| formula | symmetry | theory | result |
|---|---|---|---|
| CaZnSn2 | P2_1 | r2SCAN | ΔEf -0.4 eV/atom |
| LuIrB4 | Pbam | r2SCAN | bulk modulus K 243 GPa |
| Ag2ZnCoS3 | Pm | r2SCAN+rVV10 | density 5.90 g/cm³; decomposition energy (negative if stable) 70 meV/atom; cohesion energy 3.62 eV/atom; electronic DOS g(EF) 0.08 per eV per atom |
| Sr3La2As4 | P1 | r2SCAN | V/N 34 Å³/atom |